Task: estimate the CCSD(T)//ωB97X-D3(BJ) result for gaseous GaCl2(NC4H8) (name: dichloro(pyrrolidino)gallium) (remark: not checked against measurements).
Answer: AIE 8.18 eV, adiabatic electron affinity (AEA) 1.15 eV and first VDE of the corresponding monoanion 2.29 eV

Q: What does r2SCAN give for an In atom (bonded to 6 O; 3.92 Å from the defect) at an O vacancy holding one H (charge +1; as H on metal; the missing O was bonded to 2 In, 1 Ga and 1 Zn; nearest metals Ga at 1.9 Å, In at 2.3 Å, Zn at 2.5 Å, In at 2.7 Å and In at 3.9 Å) in amorphous In-Ga-Zn oxide (In:Ga:Zn = 4:1:1) (remark: not checked against measurements; a learned potential made the glass; without the cell's charged background, about 0.2 eV higher per unit of positive charge; with the core hole its sign may differ)?
A: The In 1s binding energy shift in the initial-state approximation, relative to the In mean in the pristine film is 0.15 eV and the initial-state contribution to the In 1s binding energy shift, referenced to the same atom with no defect present is 0.09 eV.

Q: What does r²SCAN+rVV10 give for a single sodium adatom on the silicon (100)-(2×1) surface with one hydrogen atom bonded to every dimer atom (remark: may depend on the cell and k-mesh)?
A: The shortest adatom–H bond length at the saddle point of the hop with the lowest activation energy is 2.31 Å, the Δz from the clean surface's topmost atom, at the saddle point of the hop with the lowest activation energy is -0.87 Å, the q$_{Bader}$(TS), lowest-barrier hop is 0.88 e and the unsigned Hirshfeld spin moment of the adatom in the transition state for the easiest hop is 0.00 μ_B.

Task: estimate the r²SCAN+rVV10 result for Be/Zr co-substituted wurtzite AlN with cation-site fractions of 16.7% Be and 16.7% Zr (stress-free, one quasi-random Al32Be8Zr8N48 cell, lowest unconstrained path found for polarization reversal in 48 formula units) (remark: not checked against measurements).
Answer: transition-state energy for polarization switching, relative to the initial polar state 40.5 meV per formula unit